DFT results

[HSE06+D3(BJ)] ordered Hf0.5Ti0.5Te2 (P2/m): atomic volume = 26.2 A^3/atom
[HSE06] YCuTl5 (P4/mmm): lowest q = 0 optical phonon frequency ν_opt (minus sign if imaginary) = 43.73 cm⁻¹
[HSE06] Nb3AlC2N2 (P3m1) (remark: doubtful: it includes the strain energy of another functional's geometry): heat of formation = -0.48 eV atom⁻¹
[PBEsol] LaMn2Ge2N (Cmmm): net magnetization = 0.00 μB/atom
[PBEsol] K2HgSnSe4 (I-42m), +3% biaxial strain in the (001) plane: calculated direct gap E_g,dir = 1.568 eV
[WC] Zr2AlC (R3m): calculated E_g = 0.00 eV
[HSE06] ordered SrMg0.5Zn0.5 (P4/mmm), +1.12% shear strain between [100] and [001] (remark: without LO-TO splitting): top zone-centre optical mode = 160 cm⁻¹
[r2SCAN] BaAg2InSn (I-4m2): atomic volume = 27.0 A^3/atom